First-principles data

BAM (MgAlB14), temperature: 300 K by r2SCAN meta-GGA → frequency below which heat is carried in 100 nm grains (50%) 211 cm-1, frequency below which heat is carried in 100 nm grains (90%) 462 cm-1